r2SCAN predicts that Ti3MoN4 (Pm-3m) has a strain at the best match to GaN(0001) that keeps its symmetry of 5.8 %, a smallest cell that fits GaN(0001) within 2% of 132 Å², a strain at the best simple match to GaN(0001) that keeps its symmetry of 5.8 % and a strain at the best simple match to GaN(0001) of 5.8 %.